According to r2SCAN, Mn2CoGe [#123] has a Mn 3d orbital occupancy per atom of 5.7, a manganese 3d band centre (filled states only, Fermi level at zero) of -2.92 eV, a Co 3d orbital occupancy per atom of 7.8, a cobalt 3d band centre (filled states only, Fermi level at zero) of -2.70 eV, a Ge 4s orbital occupancy per atom of 1.5 and a germanium 4s band centre (filled states only, Fermi level at zero) of -9.87 eV.
According to r2SCAN, LaAgZnGe2 [#119] has a Zn 3d orbital occupancy per atom of 10, a zinc 3d band centre (filled states only, Fermi level at zero) of -8.07 eV, a Ge 4s orbital occupancy per atom of 1.5, a germanium 4s band centre (filled states only, Fermi level at zero) of -9.25 eV, a Ge 4p orbital occupancy per atom of 3.3 and a germanium 4p band centre (filled states only, Fermi level at zero) of -3.47 eV.
According to r2SCAN, LiMgVO4 [#63] has a V 3d orbital occupancy per atom of 2.9, a centre of gravity of the occupied V 3d states with respect to the top of the valence band of -3.11 eV, an O 2p orbital occupancy per atom of 5.0 and a centre of gravity of the occupied O 2p states with respect to the top of the valence band of -2.07 eV.
At the r2SCAN level, D022 HfAl3 shows a Hf 5d orbital occupancy per atom of 3.5, a hafnium 5d band centre (filled states only, Fermi level at zero) of -2.05 eV, an Al 3p orbital occupancy per atom of 2.1 and an aluminum 3p band centre (filled states only, Fermi level at zero) of -3.40 eV.
According to r2SCAN+rVV10, C16H19NO3S [#1] has a N 2p orbital occupancy per atom of 3.4, a centre of gravity of the occupied N 2p states with respect to the top of the valence band of -5.00 eV, a S 3p orbital occupancy per atom of 3.9 and a centre of gravity of the occupied S 3p states with respect to the top of the valence band of -2.67 eV.
According to r2SCAN+rVV10, tetragonal Rb2TeI6 [P4/mnc] has a Rb 4p orbital occupancy per atom of 6.0, a centre of gravity of the occupied Rb 4p states with respect to the top of the valence band of -10.23 eV, a Te 5s orbital occupancy per atom of 2.0, a centre of gravity of the occupied Te 5s states with respect to the top of the valence band of -11.37 eV, a Te 5p orbital occupancy per atom of 3.2 and an I 5p orbital occupancy per atom of 5.4.
At the r2SCAN level, Sc2Ti4Ge3N3 [C2/c] shows a Sc 3d orbital occupancy per atom of 1.8, a scandium 3d band centre (filled states only, Fermi level at zero) of -2.96 eV, a Ti 3d orbital occupancy per atom of 2.7, a titanium 3d band centre (filled states only, Fermi level at zero) of -2.81 eV, a Ge 4s orbital occupancy per atom of 1.5 and a germanium 4s band centre (filled states only, Fermi level at zero) of -8.95 eV.
At the r2SCAN level, Na2CuInF8 [#2] shows a Cu 3d orbital occupancy per atom of 8.8, a centre of gravity of the occupied Cu 3d states with respect to the top of the valence band of -2.37 eV, an In 5s orbital occupancy per atom of 0.5, a centre of gravity of the occupied In 5s states with respect to the top of the valence band of -3.89 eV, an In 5p orbital occupancy per atom of 0.5 and a centre of gravity of the occupied In 5p states with respect to the top of the valence band of -2.46 eV.
At the r2SCAN level, La2Pd2SnP [#187] shows a Sn 5s orbital occupancy per atom of 1.3, a tin 5s band centre (filled states only, Fermi level at zero) of -7.40 eV, a Sn 5p orbital occupancy per atom of 3.0, a tin 5p band centre (filled states only, Fermi level at zero) of -1.90 eV, a P 3p orbital occupancy per atom of 3.8 and a phosphorus 3p band centre (filled states only, Fermi level at zero) of -2.94 eV.
According to r2SCAN, Au3Zn2Al [#65] has an Au 5d orbital occupancy per atom of 9.7, a gold 5d band centre (filled states only, Fermi level at zero) of -5.58 eV, a Zn 3d orbital occupancy per atom of 10, a zinc 3d band centre (filled states only, Fermi level at zero) of -8.11 eV, an Al 3p orbital occupancy per atom of 2.7 and an aluminum 3p band centre (filled states only, Fermi level at zero) of -4.86 eV.
According to r2SCAN, KCuHfS3 [Cmcm] has a K 3p orbital occupancy per atom of 6.0, a centre of gravity of the occupied K 3p states with respect to the top of the valence band of -14.12 eV, a Cu 3d orbital occupancy per atom of 9.7, a centre of gravity of the occupied Cu 3d states with respect to the top of the valence band of -2.44 eV, a Hf 5d orbital occupancy per atom of 2.7 and a S 3p orbital occupancy per atom of 4.8.
According to r2SCAN+rVV10, Ti3SbTe3 [#176] has a Ti 3d orbital occupancy per atom of 2.9, a titanium 3d band centre (filled states only, Fermi level at zero) of -1.88 eV, a Sb 5s orbital occupancy per atom of 1.6, an antimony 5s band centre (filled states only, Fermi level at zero) of -9.73 eV, a Sb 5p orbital occupancy per atom of 3.8 and an antimony 5p band centre (filled states only, Fermi level at zero) of -2.99 eV.
At the r2SCAN level, Cr5Mn6Al [#65] shows a Cr 3d orbital occupancy per atom of 5.1, a chromium 3d band centre (filled states only, Fermi level at zero) of -2.76 eV, a Mn 3d orbital occupancy per atom of 5.5, a manganese 3d band centre (filled states only, Fermi level at zero) of -3.61 eV, an Al 3p orbital occupancy per atom of 3.0 and an aluminum 3p band centre (filled states only, Fermi level at zero) of -3.50 eV.
According to r2SCAN+rVV10, RbKGeSe2S [#12] has a Rb 4p orbital occupancy per atom of 6.0, a centre of gravity of the occupied Rb 4p states with respect to the top of the valence band of -10.25 eV, a K 3p orbital occupancy per atom of 6.0, a centre of gravity of the occupied K 3p states with respect to the top of the valence band of -13.04 eV, a Ge 4s orbital occupancy per atom of 1.2 and a centre of gravity of the occupied Ge 4s states with respect to the top of the valence band of -9.36 eV.
At the r2SCAN level, Ni12In3Sb [#123] shows a Ni 3d orbital occupancy per atom of 8.9, a nickel 3d band centre (filled states only, Fermi level at zero) of -1.78 eV, an In 5s orbital occupancy per atom of 1.3, an indium 5s band centre (filled states only, Fermi level at zero) of -6.64 eV, an In 5p orbital occupancy per atom of 2.5 and an indium 5p band centre (filled states only, Fermi level at zero) of -4.05 eV.
At the r2SCAN level, LaInIrO6 [#163] shows a La 5d orbital occupancy per atom of 1.0, a centre of gravity of the occupied La 5d states with respect to the top of the valence band of -3.19 eV, a La 4f orbital occupancy per atom of 0.2, a centre of gravity of the occupied La 4f states with respect to the top of the valence band of -2.12 eV, an In 5s orbital occupancy per atom of 0.5 and a centre of gravity of the occupied In 5s states with respect to the top of the valence band of -4.98 eV.